Simulation summary

ωB97X-D3(BJ) gives the formation of Nb(N(CH3)2)(CH3O)4 and SiH3OCH3 from Nb(CH3O)5 and SiH3N(CH3)2 by gas-phase ligand exchange a length of the first reactant's niobium–oxygen bond undergoing reaction of 1.90 Å, a MBO of the reacting Nb–O bond in reactant 1 of 0.96, a Hirshfeld atomic charge on niobium in reactant 1 of 1.00 e, a second reactant's reacting Si–N bond length of 1.72 Å, a Mayer bond order of the second reactant's reacting silicon–nitrogen bond of 1.11 and a Hirshfeld charge at the Si center of the second reactant of 0.34 e.